the reaction Ru(cymene)(chd)* → Ru(chd)* + cymene* on Ru(0001) precovered with 3.8 NH per nm², 1.59 nm² cell, chd: 1,3-cyclohexadiene, cymene: p-cymene by r²SCAN+rVV10//rev-vdW-DF2 (remark: the same calculation in rev-vdW-DF2 missed its lab check on clean surfaces' barriers; the clean surface's value is doubtful; DFT didn't follow the whole path; the saddle is mainly another motion than the bond's breaking; it binds differently on the clean surface) → coverage-induced shift of the transition-state energy from its clean-surface value, both relative to the gas phase 0.86 eV
reaction MoCp2Cl2* → MoCpCl2* + (Cp)* on Mo(110) precovered with 9.1 NH per nm², surface cell area 1.75 nm² by optB88-vdW//rev-vdW-DF2 (remark: the same calculation in rev-vdW-DF2 missed its lab check on clean surfaces' barriers; the layer has a lower arrangement that the search missed; the layer rearranges into a higher form than its reference, and a lower one may exist; the clean surface's value is doubtful; the clean surface was searched harder than the layer; only an estimate, as no saddle converged; it binds differently on the clean surface) → coverage-induced shift of the transition-state energy from its clean-surface value, both relative to the gas phase 2.25 eV